Calculated properties

* SrCaAl4O8 [Imm2], (011) surface: r²SCAN surface energy per unit area 1.49 J/m^2
* YPS4 (yttrium thiophosphate) [I41/acd], (101) face: r²SCAN surface energy per unit area 0.26 J/m^2
* BaCo2Ge2(001) surface [I4/mmm]: r²SCAN surface energy per unit area 0.82 J/m^2
* Ca2Si5N8 [Cc], (11-1) surface: r²SCAN (remark: may be polar) surface energy per unit area 2.17 J/m^2
* Li2SrSiSe4(101) surface [I-42m]: r²SCAN+rVV10 surface energy per unit area 0.63 J/m^2
* Fe13Ge3 [Pm-3m], (210) surface: r²SCAN surface energy per unit area 2.02 J/m^2
* NaWO3(211) surface [Pm-3m]: r²SCAN surface energy per unit area 1.45 J/m^2
* Pr5Sn3 [P63/mcm], (10-12) surface: r²SCAN surface energy per unit area 0.85 J/m^2
* Cu2ZnSe2S [Cmc21], (100) surface: r²SCAN surface energy per unit area 0.45 J/m^2
* Na2SrSiS4(101) surface [I-42m]: r²SCAN (remark: perhaps lowered by a distortion) surface energy per unit area 0.48 J/m^2
* NaBaAs [P-62m], (20-21) surface: r²SCAN surface energy per unit area 0.62 J/m^2
* Fe3Co4Ge2(01-13) surface [P-3m1]: r²SCAN surface energy per unit area 1.97 J/m^2
* AgAlTeSe(110) surface [Cc]: r²SCAN surface energy per unit area 0.37 J/m^2
* BaCd4Ge3 [P4/mmm], (101) surface: r²SCAN surface energy per unit area 0.62 J/m^2
* Mn2FeB2(221) surface [P4/mbm]: r²SCAN surface energy per unit area 2.90 J/m^2
* ZnAl2Se2S2(001) surface [Imma]: r²SCAN surface energy per unit area 0.55 J/m^2